Calculations on a free-standing (110) film of 8 cation layers cut from rutile (P42/mnm) GeO2 (bare) with r2SCAN+rVV10 (remark: not checked against measurements) yield an effective coordination number (ECN) in cation layer 1 from the surface, top and bottom averaged of 5.3, an effective coordination number (ECN) in cation layer 2 from the surface, top and bottom averaged of 6.0, an effective coordination number (ECN) in cation layer 3 from the surface, top and bottom averaged of 6.0 and an effective coordination number (ECN) in cation layer 4 from the surface, top and bottom averaged of 6.0.
With r2SCAN+rVV10, we obtain for a (0001) slab in vacuum with 10 cation layers cleaved from bulk wurtzite ZnO (space group P6_3mc) (OH⁻/H⁺ adsorbed on the positive/negative polar surface, 2 of each per 2×2 supercell of area 36 Å²) (remark: not checked against measurements) a layer-resolved ECoN, cation layer 1 from the positive (P+) polar surface of 4.3, a layer-resolved ECoN, cation layer 2 from the positive (P+) polar surface of 4.0, a layer-resolved ECoN, cation layer 3 from the positive (P+) polar surface of 4.0, a layer-resolved ECoN, cation layer 4 from the positive (P+) polar surface of 4.0, a layer-resolved ECoN, cation layer 5 from the positive (P+) polar surface of 4.0 and a layer-resolved ECoN, cation layer 6 from the positive (P+) polar surface of 4.0.